First-principles data

## trigonal Ni2IrTe6 [#162]
r2SCAN+rVV10 results
unscreened Drude plasma energy: 4.07 eV
lowest unscreened intraband plasma energy over electric-field directions: 3.45 eV
lowest plasmon frequency: 18.91 eV
localised surface plasmon Q factor (−ε_1/ε_2) for 633 nm light: 0.06
fraction of incident sunlight absorbed by an opaque specimen: 42 %
daylight transmission at 10 nm thickness: 24 %

## orthorhombic Co3OF5 [#38]
r2SCAN+U results
fully spin-polarised energy range at the top of the valence band: 0.17 eV
conduction band edge splitting ΔE_c between spin channels: 2.19 eV